We ran PBEsol on HSE06 geometries on a beryllium atom occupying a silicon lattice site (Be_Si) in 4H-silicon carbide [P63mc] (4H polytype, charge -1, spin 1/2, on the hexagonal site of Si, about Cs symmetry, nucleus: C with 1 Be at 1.83 Å and 3 Si at 1.85 to 1.86 Å, 3.21 Å from the atom with the most spin, mean of 2 alike) and found that its carbon-13 contact hyperfine coupling is 6.97 MHz, its axial component b of the carbon-13 hyperfine tensor (A∥ = a + 2b) is 5.40 MHz and its Voronoi spin population of the atom is 0.050 electrons.
When the reaction In(tfac)* + 2 F* → In vacancy + InF2(tfac)(g) (tfac = trifluoroacetylacetonate) at a top In atom (originally bonded to 3 O and 3 F) on fluorinated In2O3(111) surface of the bixbyite phase at a F coverage of 3.4 nm⁻² (lateral cell area of 1.78 nm²) is calculated with ωB97M-V//r2SCAN+rVV10 (remark: not checked against measurements; a state may be metastable), the etch product desorption energy is 6.14 eV.
When N on O's site in HfZrO4 [Pc] (on the O site with 2 Hf + 2 Zr neighbours at a mean 2.19 Å, net spin 1 μB at charge 0 and 0 μB at charge -1, in a metastable form at charge 0) is calculated with HSE06 (remark: one charge is never the lowest (negative U)), the configuration coordinate displacement ΔQ for the 0/-1 transition is 3.00 amu^½ Å and the largest single-atom relaxation between charge states 0 and -1 is 0.13 Å.
We ran r2SCAN+rVV10 on the band of the O-H stretch of weakly hydrogen-bonded OH bonded to Si (2 modes per cell) at the reacting site after the step O-H* + SiMe3(NMe2) → O-SiMe3* + HNMe2 on α-cristobalite SiO2(101) with 4.9 single silanols per nm² (1.6 nm² cell) (remark: not checked against measurements; the product may have lower forms) and found that its IR intensity per cell from the dynamic dipole normal to the surface is 80 km/mol.
We ran ωB97M-V/SMD//B3LYP-D4 on Si-H bond oxidation by H2O2 in aqueous solution (Si cluster model SiH(SiH3)2-H) (alternative to the lowest reaction path found, via single-step oxidation, 2 extra explicit waters, c(etchant) = 1 mol/L) (remark: this method missed its lab check; a closed shell was kept, though an open one is lower; probably too high, as this functional overestimates saddles with a long O-O bond) and found that its Gibbs energy of activation at 25 °C taken as the largest increase from the reactants or any preceding minimum is 182.6 kJ/mol.
We ran HSE06 ΔSCF on r2SCAN+rVV10 geometries on a surface Zr atom (bonded to 6 O, and to C of the adsorbate; 1.1 Å below the adsorbate-free surface's top heavy atom) beside intact adsorbed CO on clean monoclinic ZrO2(-111) slab (surface coverage 0.75 nm⁻²) (remark: its lab check passed, but had no case like this; less sure for a transition metal in a compound) and found that its Zr 3d5/2 relative binding energy (substrate line set to zero) is 0.21 eV.
We ran PBE0-D3(BJ)//ωB97X-D3(BJ) on the product complex of the gas-phase ligand exchange Cu(acac)2 + AlI3 → Cu(acac)I + Al(acac)I2 (doublet; acac: acetylacetonate) (remark: not checked against measurements) and found that its H_rel (298 K, separated reactants as zero) is -189.1 kJ/mol.
We ran r2SCAN+rVV10 on parallel two-layer GaS with the top layer sliding from BccB to CaaC over an AbbA bottom layer (-4% equibiaxial strain, bottom-up stacking notation, uppercase anions) (remark: not checked against measurements) and found that its 2D elastic stiffness c11 (single layer) is 127.3 N/m and its 2D elastic stiffness c12 (single layer) is 35.8 N/m.
When a rhodium atom occupying a germanium lattice site (Rh_Ge) in zinc blende GeSi (ordered host, 1×10²⁰ defects per cm³ in charge state 0, spin 2S = 1) is calculated with HSE06 (partly with r2SCAN force constants) + T-matrix and Boltzmann transport (remark: the same calculation in r2SCAN missed its lab check; leaves out scattering by the defect's spin or reorientation; rough, as its electronic state depends on the k-points; the real, disordered material conducts heat much less well), the average inverse relaxation time for phonon-defect scattering at 0.5 THz is 0.88 ns⁻¹, the average inverse relaxation time for phonon-defect scattering at 1 THz is 97 ns⁻¹, the average inverse relaxation time for phonon-defect scattering at 1.5 THz is 140 ns⁻¹, the average inverse relaxation time for phonon-defect scattering at 2 THz is 41 ns⁻¹, the average inverse relaxation time for phonon-defect scattering at 3 THz is 75 ns⁻¹ and the average inverse relaxation time for phonon-defect scattering at 4 THz is 70 ns⁻¹.
We ran r2SCAN on O on N's site next to Sn on Ga's site in wurtzite GaN [P63mc] (in its lowest form at each charge) (remark: the pair may not be bound; not checked against measurements) and found that its relaxation volume ΔV_rel of the +2 charge state, Fermi energy at the valence band edge is 8.9 Å3, its trace of the relaxation volume tensor for q = +2, E_F at the CBM is 20.3 Å3, its slope of defect formation energy vs. (001) biaxial tensile strain, charge state +2, Fermi level at VBM is -235 meV/%, its lowest slope of formation energy vs. tensile strain among defect orientations, uniaxial stress along [100], charge +2, Fermi level at the valence band maximum is -83 meV/% and its max ∂E_form/∂ε for [100] uniaxial stress, tension positive, maximum taken over orientations, charge state q = +2, ε_F = VBM is -77 meV/%.
When the etch step (*Ge)3GeBr + HF(g) → (*Ge)2GeBrF + *GeH (HF breaking the Ge-Ge back bond) on Ge(111) surface with each topmost Ge atom bonded to one Br atom (periodic slab with a lateral area of 1.25 nm²) is calculated with HSE06-D3(BJ)//r2SCAN+rVV10 (remark: r2SCAN+rVV10 missed its lab check on barriers; a higher saddle may lie on the way; other bonds change too; the product probably lies well above its usual form), the E_a,rev is 1.12 eV.
We ran r2SCAN-D4//ωB97X-D3(BJ) on the gas-phase protolysis ZrCl4 + HN(CH3)2 → Zr(N(CH3)2)Cl3 + HCl (remark: the same calculation in ωB97M-V missed its lab check on activation energies; the saddle lies below the separated products) and found that its Δ‡H at 298 K (singlet PES, referenced to separated reactants) is 50.4 kJ/mol.
When a cobalt atom occupying a germanium lattice site (Co_Ge) in rutile germanium oxide [P42/mnm] (total magnetic moment 0 μB for q = -1 and 1 μB for q = -2, metastable configuration at q = -2) is calculated with DD-r2SCAN (remark: a lower electronic state was found; a real capture probably passes through an excited state; such barriers missed their lab check, and real ones can be far lower), the E_b,n (classical, CC diagram, q = -1 before capture) is 0.02 eV, the Marcus barrier height for electron trapping at the defect with charge -1 is 0.02 eV, the ΔE_b for hole capture, q = -2 (classical, from potential energy curves along the configuration coordinate) is 1.79 eV and the Marcus barrier for valence-band hole capture by the -2 charge state is 1.64 eV.
We ran RPBE on r2SCAN+rVV10 geometries on one Sc atom on suspended single-layer 1H-WS2 with a vacancy cluster of one W plus three nearest-neighbour S atoms, cut from the top face (remark: not checked against measurements; leaving the opening costs more) and found that its penetration barrier from above, relative to the landing site is 0.36 eV and its through-sheet diffusion barrier from below, starting at the landing site is 0.15 eV.
We ran BEEF-vdW + harmonic transition-state theory on rescaled rev-vdW-DF2 geometries and vibrations on O penetration into Cu(111) (weakest-bound of 3 O adatoms per supercell (5.9 atoms/nm²), from its preferred subsurface site in the top 2.15 Å to its preferred site 2.15 to 4.3 Å below the surface, others still adsorbed) (remark: not checked against measurements; a host atom moved far off its site; the saddle leads to a state with another adatom moved) and found that its rate constant at 200 °C expressed as log₁₀(k/s⁻¹) is 2.3, its rate constant at 300 °C expressed as log₁₀(k/s⁻¹) is 4.0 and its rate constant at 400 °C expressed as log₁₀(k/s⁻¹) is 5.3.
When an O atom (bonded to 2 In and 1 Ga; 3.81 Å from the defect) at interstitial H (charge -1; as H on metal; nearest metals In at 1.8 Å, In at 2.1 Å, In at 3.1 Å, Ga at 3.3 Å and Ga at 3.3 Å) in indium gallium oxide (amorphous, 1 In per 1 Ga) is calculated with r2SCAN (remark: not checked against measurements; a learned potential made the glass; usually not the lowest form at this charge; includes a lasting rearrangement of the glass; without the cell's charged background, about 0.2 eV higher per unit of positive charge; with the core hole its sign may differ), the initial-state contribution to the O 1s binding energy shift from the average over O atoms in the defect-free film is -0.47 eV and the O 1s BE shift (initial state only, same atom, defective minus pristine) is 0.09 eV.